Computed values

Within DFT-HSE06, a neutral v_{W} center in WMo7 (P4/mmm) (32-atom supercell) (remark: doubtful) is found to have a density of states within about 0.4 eV of the Fermi level of 0.459 states/eV per atom.

Within sX-LDA, reidite (ZrSiO4) (I41/a) is found to have a calculated widest gap near the Fermi level of 5.898 eV and a calculated gap between filled and empty levels of 5.898 eV. As measured, ZrSiO4 (phase not stated) has a band gap of 6.5 eV.

A neutral v_{S} center (site 3 of 4) in Bi5S7 (C2/m) (S-rich environment, 36 atoms per supercell) was studied in BEEF-vdW (remark: doubtful: it includes the strain energy of another functional's geometry), where its defect formation energy equals 1.16 eV.

A neutral v_{Rh} center (site 3 of 3) in Sr2Rh5Ge4 (Fmmm) (33-site supercell, all Δμ = 0 relative to the elemental phases) was studied in DFT-PBEsol, where its defect formation energy equals 1.63 eV.

Cu6Zn5Ge (P2/m) was studied in DFT-PBEsol, where its bulk modulus equals 133 GPa.

Within OFR2, Y3ScO6 (R-3) is found to have a median energy of the optical transitions of 8.530 eV.

Within WC, HgTlCl(100) (P4/nmm) (thickness t = 4.4 Å) is found to have an ionization energy of 5.74 eV.

Sc2Zr3N4 (P-3m1) was studied in DFT-PBEsol, where its energy of formation equals -1.81 eV/atom.